| Formula | System | Theory | Remark | Result |
|---|---|---|---|---|
| gas-phase abstraction Cu(P(CH3)3)Cp + OH → Cu(P(CH2)(CH3)2)Cp + H2O | - | transition-state theory with Eckart tunneling on ωB97M-V//ωB97X-D3(BJ) | not checked against measurements; in ωB97M-V at 300 °C it's limited by collisions, so only an upper bound; overstated, as the saddle lies below the reactants | log10 of the per-collision reaction probability at 100 °C in the high-pressure limit 0.0; log10 of the per-collision reaction probability at 200 °C in the high-pressure limit 0.0; log10 of the per-collision reaction probability at 300 °C in the high-pressure limit -0.2; log10 of the per-collision reaction probability at 400 °C in the high-pressure limit -0.4 |
| the gas-phase abstraction Cu(Me-amd) + OH → Cu(CH3NC(CH2)NCH3) + H2O | Me-amd: N,N'-dimethylacetamidinate | transition-state theory with Eckart tunneling on ωB97M-V//ωB97X-D3(BJ) | not checked against measurements; in ωB97M-V at 300 °C it's limited by collisions, so only an upper bound; overstated, as the saddle lies below the reactants; the pair may be trapped as a complex | log10 of the per-collision reaction probability at 100 °C in the high-pressure limit 0.0; log10 of the per-collision reaction probability at 200 °C in the high-pressure limit 0.0; log10 of the per-collision reaction probability at 300 °C in the high-pressure limit -0.2; log10 of the per-collision reaction probability at 400 °C in the high-pressure limit -0.6 |
| gas-phase conversion of TaHI4 to TaH2I3 via protonolysis by H2 with release of HI | - | transition-state theory with Eckart tunneling on ωB97M-V//ωB97X-D3(BJ) | this method missed its lab check on rates | log10 of the per-collision reaction probability at 100 °C in the high-pressure limit -19.5; log10 of the per-collision reaction probability at 200 °C in the high-pressure limit -15.9; log10 of the per-collision reaction probability at 300 °C in the high-pressure limit -13.6; log10 of the per-collision reaction probability at 400 °C in the high-pressure limit -12.0 |
| vapor-phase conversion of Pt(CH3)2 into PtH(CH3)2(PH2) via PH3 oxidative addition | - | transition-state theory with Eckart tunneling on ωB97M-V//ωB97X-D3(BJ) | this method missed its lab check on rates; a lower saddle may exist; needs a change of spin, so may be far slower; may be far slower at low pressure; the pair may be trapped as a complex; a path in another spin may be far faster; strong spin-orbit coupling is left out | decadic logarithm of the limiting high-pressure reaction probability per collision for the S = 1 pathway at 100 °C -18.2; decadic logarithm of the limiting high-pressure reaction probability per collision for the S = 1 pathway at 200 °C -14.9; decadic logarithm of the limiting high-pressure reaction probability per collision for the S = 1 pathway at 300 °C -12.8; decadic logarithm of the limiting high-pressure reaction probability per collision for the S = 1 pathway at 400 °C -11.2 |
| the gas-phase abstraction WOF4 + SiH3 → WOF3 + SiH3F | - | transition-state theory with Eckart tunneling on ωB97M-V//ωB97X-D3(BJ) | not checked against measurements; a lower saddle may exist; strong spin-orbit coupling is left out | log10 of the per-collision reaction probability at 100 °C in the high-pressure limit -7.4; log10 of the per-collision reaction probability at 200 °C in the high-pressure limit -6.7; log10 of the per-collision reaction probability at 300 °C in the high-pressure limit -6.2; log10 of the per-collision reaction probability at 400 °C in the high-pressure limit -5.9 |
| gas-phase abstraction Sc(MeCp)3 + CH3 → Sc(cyclo[C(CH2)CHCHCHCH])(MeCp)2 + CH4 | - | transition-state theory with Eckart tunneling on ωB97M-V//ωB97X-D3(BJ) | not checked against measurements | log10 of the per-collision reaction probability at 100 °C in the high-pressure limit -8.9; log10 of the per-collision reaction probability at 200 °C in the high-pressure limit -8.1; log10 of the per-collision reaction probability at 300 °C in the high-pressure limit -7.4; log10 of the per-collision reaction probability at 400 °C in the high-pressure limit -6.9 |
| gas-phase conversion of SnCl4 to Sn(CH3CH2O)Cl3 via protonolysis by CH3CH2OH with release of HCl | - | transition-state theory with Eckart tunneling on ωB97M-V//ωB97X-D3(BJ) | this method missed its lab check on rates | log10 of the per-collision reaction probability at 100 °C in the high-pressure limit -11.1; log10 of the per-collision reaction probability at 200 °C in the high-pressure limit -9.9; log10 of the per-collision reaction probability at 300 °C in the high-pressure limit -9.1; log10 of the per-collision reaction probability at 400 °C in the high-pressure limit -8.5 |
| gas-phase oxygen transfer Rh(MeCp) + N2O → RhO(MeCp) + N2 | - | transition-state theory with Eckart tunneling on ωB97M-V//ωB97X-D3(BJ) | this method missed its lab check on rates; needs a change of spin, so may be far slower; overstated, as the saddle lies below the reactants; a far lower saddle may exist | decadic logarithm of the limiting high-pressure reaction probability per collision for the S = 1 pathway at 100 °C -0.1; decadic logarithm of the limiting high-pressure reaction probability per collision for the S = 1 pathway at 200 °C -0.6; decadic logarithm of the limiting high-pressure reaction probability per collision for the S = 1 pathway at 300 °C -1.2; decadic logarithm of the limiting high-pressure reaction probability per collision for the S = 1 pathway at 400 °C -1.7 |
| gas-phase conversion of Ta(CH3)(NH2)2Cl2 to Ta(NH2)3Cl2 via protonolysis by NH3 with release of CH4 | - | transition-state theory with Eckart tunneling on ωB97M-V//ωB97X-D3(BJ) | this method missed its lab check on rates | log10 of the per-collision reaction probability at 100 °C in the high-pressure limit -11.3; log10 of the per-collision reaction probability at 200 °C in the high-pressure limit -10.2; log10 of the per-collision reaction probability at 300 °C in the high-pressure limit -9.4; log10 of the per-collision reaction probability at 400 °C in the high-pressure limit -8.8 |
| bimolecular gas-phase exchange HfF4 + BCl3 → HfClF3 + BCl2F | - | transition-state theory with Eckart tunneling on ωB97M-V//ωB97X-D3(BJ) | not checked against measurements; overstated, as the saddle lies below the reactants | log10 of the per-collision reaction probability at 100 °C in the high-pressure limit -2.3; log10 of the per-collision reaction probability at 200 °C in the high-pressure limit -2.7; log10 of the per-collision reaction probability at 300 °C in the high-pressure limit -2.9; log10 of the per-collision reaction probability at 400 °C in the high-pressure limit -3.1 |
| vapor-phase conversion of CoH(PF3)3 into CoH2(CH3)(PF3)3 via CH4 oxidative addition | - | transition-state theory with Eckart tunneling on ωB97M-V//ωB97X-D3(BJ) | this method missed its lab check on rates; may be far slower at low pressure | log10 of the per-collision reaction probability at 100 °C in the high-pressure limit -9.8; log10 of the per-collision reaction probability at 200 °C in the high-pressure limit -8.7; log10 of the per-collision reaction probability at 300 °C in the high-pressure limit -7.9; log10 of the per-collision reaction probability at 400 °C in the high-pressure limit -7.3 |
| gas-phase protolysis SiH3N(CH3)2 + HN(CH3)2 → SiH2(N(CH3)2)2 + H2 | - | transition-state theory with Eckart tunneling on ωB97M-V//ωB97X-D3(BJ) | this method missed its lab check on rates | log10 of the per-collision reaction probability at 100 °C in the high-pressure limit -22.2; log10 of the per-collision reaction probability at 200 °C in the high-pressure limit -19.0; log10 of the per-collision reaction probability at 300 °C in the high-pressure limit -16.8; log10 of the per-collision reaction probability at 400 °C in the high-pressure limit -15.2 |
| gas-phase abstraction Rh(EtCp)(chd) + CH3 → Rh(cyclo[C(CH2CH2)CHCHCHCH])(chd) + CH4 | chd: 1,3-cyclohexadiene | transition-state theory with Eckart tunneling on ωB97M-V//ωB97X-D3(BJ) | not checked against measurements | log10 of the per-collision reaction probability at 100 °C in the high-pressure limit -11.1; log10 of the per-collision reaction probability at 200 °C in the high-pressure limit -9.9; log10 of the per-collision reaction probability at 300 °C in the high-pressure limit -9.0; log10 of the per-collision reaction probability at 400 °C in the high-pressure limit -8.4 |
| gas-phase silylation Rh(hfac)(CO)2 + SiH2Cl2 → Rh(SiHCl2)(CO)2 + Hhfac | Hhfac: hexafluoroacetylacetone (enol), hfac: hexafluoroacetylacetonate | transition-state theory with Eckart tunneling on ωB97M-V//ωB97X-D3(BJ) | not checked against measurements | log10 of the per-collision reaction probability at 100 °C in the high-pressure limit -18.0; log10 of the per-collision reaction probability at 200 °C in the high-pressure limit -15.3; log10 of the per-collision reaction probability at 300 °C in the high-pressure limit -13.6; log10 of the per-collision reaction probability at 400 °C in the high-pressure limit -12.3 |
| the gas-phase protolysis Pt(CH3)2(CO)2 + CH3CH2OH → Pt(CH3CH2O)(CH3)(CO)2 + CH4 | - | transition-state theory with Eckart tunneling on ωB97M-V//ωB97X-D3(BJ) | this method missed its lab check on rates | log10 of the per-collision reaction probability at 100 °C in the high-pressure limit -28.3; log10 of the per-collision reaction probability at 200 °C in the high-pressure limit -23.8; log10 of the per-collision reaction probability at 300 °C in the high-pressure limit -20.7; log10 of the per-collision reaction probability at 400 °C in the high-pressure limit -18.5 |
| addition reaction MoO2Cl2 + HCOOH → MoO(HCOO)(OH)Cl2 in the gas phase | - | transition-state theory with Eckart tunneling on ωB97M-V//ωB97X-D3(BJ) | not checked against measurements; may be far slower at low pressure | log10 of the per-collision reaction probability at 100 °C in the high-pressure limit -8.0; log10 of the per-collision reaction probability at 200 °C in the high-pressure limit -7.6; log10 of the per-collision reaction probability at 300 °C in the high-pressure limit -7.2; log10 of the per-collision reaction probability at 400 °C in the high-pressure limit -7.0 |
| gas-phase conversion of WOCl4 to WO(CH3CH2O)Cl3 via protonolysis by CH3CH2OH with release of HCl | - | transition-state theory with Eckart tunneling on ωB97M-V//ωB97X-D3(BJ) | this method missed its lab check on rates; overstated, as the saddle lies below the reactants | log10 of the per-collision reaction probability at 100 °C in the high-pressure limit -4.2; log10 of the per-collision reaction probability at 200 °C in the high-pressure limit -4.5; log10 of the per-collision reaction probability at 300 °C in the high-pressure limit -4.6; log10 of the per-collision reaction probability at 400 °C in the high-pressure limit -4.7 |